{"compound": "first transition state in the aqueous cleavage of the Si-O bond of SiH(SiH3)2-OH (a cluster model of silicon) by acid hydrolysis with H3O⁺", "system": "3 further explicit waters, etchant at 1 mol/L, associative path; at this point: Si-O forms and H transfer", "method": "B3LYP-D4/C-PCM", "r(Si–O_leaving) [angstrom]": 1.807, "imag. freq. (abs. value) [cm^-1]": 400, "Si-O distance (forming bond) [angstrom]": 2.386, "angle between the forming bond and the leaving-group bond [degrees]": 168}
{"compound": "the third transition state in the aqueous cleavage of the Si-O bond of Si(OH)3-OB(OH)3⁻ (a cluster model of borosilicate glass) by HF with HCl", "system": "3 further explicit waters, etchant at 1 mol/L, its parts already together, associative path; at this point: H transfer", "method": "B3LYP-D4/C-PCM", "r(Si–O_leaving) [angstrom]": 1.682, "imag. freq. (abs. value) [cm^-1]": 638}
{"compound": "homogeneous gas-phase protolytic reaction between Si(OCH3)2(OH)2 and H2O producing Si(OCH3)(OH)3 and CH3OH", "method": "ωB97X-D3(BJ)", "r(Si–O) of the reacting bond in the first reactant [angstrom]": 1.63, "Mayer bond order of the first reactant's reacting silicon–oxygen bond": 1.20, "Si partial charge in the first reactant (Hirshfeld scheme) [e]": 0.56, "length of the reacting H–O bond in the second reactant [angstrom]": 0.96, "Mayer bond order of the reacting H-O bond in the second reactant": 1.00}
{"compound": "1st intermediate of aq. Si-O cleavage by HF (SiF3-OSiH3, cluster model for SiO2)", "system": "6 further explicit waters, etchant at 1 mol/L, associative path; at this point: adduct", "method": "B3LYP-D4/C-PCM", "r(Si–O_leaving) [angstrom]": 1.655}
{"compound": "second intermediate in the aqueous cleavage of the Si-O bond of Si(CH3)(OH)2-OSiH3 (a cluster model of a low-k organosilicate) by water", "system": "2 further explicit waters, in pure water, associative path; at this point: adduct", "method": "B3LYP-D4/C-PCM", "r(Si–O_leaving) [angstrom]": 1.720}
{"compound": "intermediate in the aqueous cleavage of the Si-O bond of Si(OH)2-O in the ring Si(OH)2O(SiH2O)3 (a cluster model of SiO2) by water (helped by NH3)", "system": "3 further explicit waters, etchant at 1 mol/L, associative path; at this point: adduct", "method": "B3LYP-D4/C-PCM", "r(Si–O_leaving) [angstrom]": 1.765}
{"compound": "intermediate in the aqueous cleavage of the Si-O bond of Si(OH)3-OB(OH)2 (a cluster model of borosilicate glass) by H2F3⁻", "system": "3 further explicit waters, etchant at 1 mol/L, associative path; at this point: adduct", "method": "B3LYP-D4/C-PCM", "r(Si–O_leaving) [angstrom]": 1.731, "new-bond length d(Si–F) [angstrom]": 1.748, "angle of the new bond relative to the bond to the leaving group [degrees]": 178}
{"compound": "second transition state in the aqueous cleavage of the Si-O bond of Si(OH)3-OAl(OH)2(H2O) (a cluster model of a silicate of Al) by H3PO4", "system": "3 further explicit waters, etchant at 1 mol/L, associative path; at this point: Si-O breaks", "method": "B3LYP-D4/C-PCM", "r(Si–O_leaving) [angstrom]": 2.288, "imag. freq. (abs. value) [cm^-1]": 155}